formula & space group & theory & computed bandgap [eV] \\
\hline
molybdenum nickel silicide MoNi₁₅Si₂₄ & P3m1, #156 & r²SCAN & 0.00 \\